Simulation summary

MACE-MPA-0+D3(BJ) (machine-learned potential) predicts that BeCd₄Zn₃Te₈ in Pm has a volume of 30.8 Å³ per atom.

MACE-MPA-0 (machine-learned potential) predicts that Hf5GaSn3 in P63/mcm (-1.5% uniaxial strain along [1-100], other dimensions held) has an energy relative to the unstrained cell of 3.678 meV/atom and a uniaxial stress, positive in tension of -3.859 GPa.